C2/c Pd5B2(100) on F-43m ZnS(110) was studied in r2SCAN+rVV10 with HSE06 band edges (remark: this method failed a lab check: a barrier's change between two metals on one substrate), where its electron injection barrier equals 1.53 eV and its hole injection barrier equals 1.87 eV.
Within r2SCAN+rVV10, tetragonal BiOCl(001) grown on tetragonal BiOI(001) is found to have a work per unit area to separate the interface into two free surfaces of 0.335 J/m^2, a shortest interatomic distance across the interface of 3.84 Å and an interface dipole (ID) of 0.335 eV.
trigonal MgCl$_2$(0001) grown on orthorhombic CaBr$_2$(110) was studied in r2SCAN+rVV10, where its work per unit area to separate the interface into two free surfaces equals 0.113 J/m^2, its shortest interatomic distance across the interface equals 3.45 Å and its interface dipole (ID) equals 0.00144 eV.
Within r2SCAN+rVV10 with HSE06 band edges, hexagonal BN(0001) covered by cubic ZnS(110) is found to have a valence band offset of the film with respect to the substrate of 0.00735 eV and a conduction band offset of the film with respect to the substrate of -2.11 eV.
Within r2SCAN meta-GGA, a GaN channel with a La$_{0.6}$P$_{0.4}$O$_{1.9}$ dielectric (remark: a learned potential made the glass) is found to have a mass density of the insulator of 4.70 g/cm³ and an ion-clamped dielectric constant of the insulator of 3.18.
cubic La$_2$Hf$_2$O$_7$(110) grown on tetragonal BaSrTi$_2$O$_6$(100) [perovskite (110)] was studied in r2SCAN+rVV10, where its work per unit area to separate the interface into two free surfaces equals 1.09 J/m^2, its shortest interatomic distance across the interface equals 1.84 Å and its interface dipole (ID) equals -0.130 eV.
Within r2SCAN+rVV10 with HSE06 band edges, orthorhombic Bi$_2$TeO$_6$(010) covered by cubic Cu$_3$TaSe$_4$(100) is found to have a valence band offset of the film with respect to the substrate of 1.50 eV and a conduction band offset of the film with respect to the substrate of 0.925 eV.
Within r2SCAN+rVV10, rock-salt MgO(100) grown on cubic CrN(100) is found to have a work per unit area to separate the interface into two free surfaces of 2.93 J/m^2, a shortest interatomic distance across the interface of 2.12 Å and an interface dipole (ID) of -1.84 eV.
Within r2SCAN+rVV10 with HSE06 band edges, rhombohedral Al$_2$O$_3$(01-12) contacted by fcc Cu(111), coincidence cell 3 (remark: this method failed a lab check: a barrier's change between two metals on one substrate) is found to have an electron injection barrier of 3.99 eV and a hole injection barrier of 4.21 eV. In experiments on Cu on Al2O3 (amorphous), the Schottky barrier for electrons is 3.6 eV (ALD film on (100) Si, not crystallized, internal photoemission).
Within r2SCAN meta-GGA, Ti$_2$Ge [I4/mcm] is found to have a shear modulus G of 100 GPa and a Young's modulus of elasticity of 242 GPa.
cubic ScAl$_3$(100) grown on monoclinic HfO$_2$(111) was studied in r2SCAN+rVV10, where its shortest interatomic distance across the interface equals 1.97 Å and its interface dipole (ID) equals -0.00708 eV.
hexagonal Ti(10-10) grown on hexagonal BN(0001), coincidence cell 2 was studied in r2SCAN+rVV10 (remark: this method failed a lab check: work of separation), where its work per unit area to separate the interface into two free surfaces equals 0.776 J/m^2.